Calculated properties

According to optB86b-vdW, orthorhombic GeS2F12 in Pnnm, #58 has a magnetic moment of 0.00 μB per atom.